First-principles data

* hafnium trichloride (P6₃/mcm): rev-vdW-DF2 energy relative to the P3̄1m phase -50.52 meV/atom